Calculated properties

crystal; symmetry; method; barycentre of the filled part of the Se 4p band referenced to the Fermi energy [eV]
ZrMnCsSe3; Cmcm, no. 63; r²SCAN+rVV10; -3.83